Computed values

- Ge2 Ir1 Pt1 (Pmn21, no. 31), (1 0 0) slab, thickness t = 7.4 Å: GGA-PBEsol surface energy γ 1.8 J/m2
- MoSeS (molybdenum sulfide selenide), isolated sheet: HSE06@PBE (remark: doubtful) ionization potential (IP) 5.8 eV